Calculated properties

Q: What does r²SCAN + Boltzmann transport give for fcc Cu(111) with one adsorbed Si atom per cell (89 Å² surface cell) (remark: this method missed its lab check)?
A: The surface diffuseness 1 − p (0 = fully specular) is 0.525, the thickness-normalized surface resistivity contribution, Δρ·t per surface, thick film is 6.12 μΩ cm nm, the diffuse scattering cross section per defect is 28.9 Å² and the Δ(ρt) relative to the clean surface, per defect per nm² is 3.37 μΩ cm nm.

Q: What does LAK + Boltzmann transport give for C adatom on bcc Mo(111), one per surface cell (155 Å² surface supercell) (remark: the same calculation in r2SCAN missed its lab check)?
A: The surface diffuseness 1 − p (0 = fully specular) is 0.894, the thickness-normalized surface resistivity contribution, Δρ·t per surface, thick film is 10.63 μΩ cm nm, the diffuse scattering cross section per defect is -8.4 Å² and the Δ(ρt) relative to the clean surface, per defect per nm² is -1.00 μΩ cm nm.

Q: What does PBEsol + Boltzmann transport give for Al-terminated θ-CuAl2(110) with one adsorbed Cl atom per cell (cut with its top layer 1.35 Å above the next (Al) layer, termination variant 1, 163 Å² surface cell) (remark: the same calculation in r2SCAN missed its lab check on pure metals)?
A: The surface diffuseness 1 − p (0 = fully specular) is 0.468, the thickness-normalized surface resistivity contribution, Δρ·t per surface, thick film, current-direction average is 5.85 μΩ cm nm, the thickness-normalised excess resistivity Δρ·d for one surface of a thick film, current in the [001] direction is 5.06 μΩ cm nm, the thickness-normalised excess resistivity Δρ·d for one surface of a thick film, current in the [11̄0] direction is 6.64 μΩ cm nm, the diffuse scattering cross section per defect is 14.9 Å² and the Δ(ρt) relative to the clean surface, per defect per nm² is 1.86 μΩ cm nm.

Q: What does LAK + Boltzmann transport give for Al-terminated CsCl-type NiAl(100) roughened by 0.5 monolayer of its own atoms on random lattice sites (mean of 2 samples, 131 Å² surface cell) (remark: the same calculation in r2SCAN missed its lab check on pure metals)?
A: The surface diffuseness 1 − p (0 = fully specular) is 0.843 and the thickness-normalized surface resistivity contribution, Δρ·t per surface, thick film is 9.51 μΩ cm nm.